Calculated properties

MACE-MPA-0 (machine-learned potential) run on SnSi5C6 (R3), (0001)-plane biaxial strain: +1.6% finished: cell volume per atom = 11.7 A^3/atom
GGA-PBE run on Ta2WCN2 (Amm2) finished: cell volume per atom = 10.8 A^3/atom
r²SCAN run on LiAlSn2O6 (P4/mmm) finished: cell volume per atom = 12.4 A^3/atom
GGA-PBEsol run on Ag2MgHgAs2S6 (P1) finished: cell volume per atom = 20.9 A^3/atom